We ran r2SCAN meta-GGA on an O atom (bonded to 1 In, 1 Ga and 2 Zn; to 1 In, 1 Ga and 1 Zn without the defect; 3.73 Å from the defect) at an O vacancy holding one H (charge -1; as H on metal; the missing O was bonded to 1 In, 1 Ga and 1 Zn; nearest metals In at 1.8 Å, Zn at 1.9 Å, Ga at 2.1 Å, In at 2.7 Å and In at 3.5 Å) in a-InGaZnO₄ (remark: such values missed their lab check; a learned potential made the glass; it may ionize in a larger cell; metals trap two of the electrons, and in HSE06 such forms are almost never as stable as charge +1) and found that its ¹⁷O quadrupolar coupling constant C_Q is -2.16 MHz and its quadrupolar asymmetry parameter ηQ is 0.80.